thortveitite-type lutetium pyrosilicate, at 3 GPa
functional: PBEsol
hole mass (harmonic mean over directions): 2.626 m_e

calcium squarate in I4₁/amd, #141, +1.6% uniaxial strain along [100]
functional: PBEsol
energy relative to the unstrained cell: 0.894 meV/atom
uniaxial stress, positive in tension: 1.526 GPa

Ti2Cu3 in I4/mmm
functional: HSE06
theoretical band gap: 0.00 eV

ordered CuIn₂.₅Ga₀.₅P₂S₂ in I-42m, #121
functional: r²SCAN
formation energy: -0.51 eV/atom